Simulation summary

r2SCAN+rVV10 run on α-cristobalite SiO2(101) with 4.9 single silanols per nm², reaction O-SiCl3* + H2O2 → O-SiCl2(OOH)* + HCl (co-reactant's ligand exchange; following O-H* + SiCl4 → O-SiCl3* + HCl; the grafted Si is bonded to one O of the surface), 1.63 nm² cell (remark: not checked against measurements) finished: E(pre-reaction complex) − E(surface) − E(gas-phase reactant) = -0.71 eV, net energy change from isolated reactants to isolated products = -0.10 eV, E_rxn at the preferred site among those considered (non-interacting reactants to non-interacting products) = -0.37 eV, reaction energy ΔE from non-interacting reactants to adsorbed products, desorption not included = -0.58 eV, energy change on desorption of the product molecule (adsorbed → gas) = 0.48 eV